Calculated properties

We ran HSE06@PBE on ZnCd3S4 [Cm] and found that its calculated band gap is 2.29 eV.

We ran r²SCAN0 on vacancy-ordered double perovskite Cs2SnCl6 and found that its calculated band gap is 5.08 eV. When it is measured, the band gap is 3.9 eV (vacancy-ordered double perovskite).

When Mg4GeSiO8 [C2/m] (on the lattice of Mg4SnSiO8) is calculated with r2SCAN meta-GGA, the calculated band gap is 3.38 eV.

We ran DFT-LDA on Cd3Hg3Se2Te4 [P3m1, trigonal] and found that its calculated band gap is 0.00 eV.

We ran TPSS on Ba2Ag2CSe [P-6m2] (at 1 GPa) and found that its calculated band gap is 0.00 eV.

We ran SCAN on a sheet of BiInS3 (on the lattice of BiInSe3) and found that its calculated band gap is 1.35 eV.

We ran LAK on MoSn2S3Se3 [P3m1, trigonal] and found that its calculated band gap is 0.00 eV.

We ran HSE06 hybrid DFT on Hf2ZrVO8 [Cmmm] (-3.6% biaxial strain in the (001) plane, other dimensions held) and found that its calculated band gap is 2.72 eV.